When the band of the O-H stretch of weakly hydrogen-bonded OH bonded to Hf and Si (one mode per cell) at the reacting site after the step Hf-O-H* + ZrCl4 → Hf-O-ZrCl3* + HCl (earlier: HfCl4 binds at O-H and loses Cl as HCl, then H2O replaces the grafted group's Cl with OH, releasing HCl (three times)) on α-cristobalite SiO2(101) with 4.9 single silanols per nm² (1.6 nm² cell) is calculated with rev-vdW-DF2 (remark: such values missed their lab check in r2SCAN+rVV10; the product may have lower forms), the ω_harm is 3420 cm⁻¹.